Calculated properties

[r²SCAN] Ir₄GeSi (space group R-3m, no. 166): N(E) within ~0.2 eV of E_F = 0.821 states/eV per atom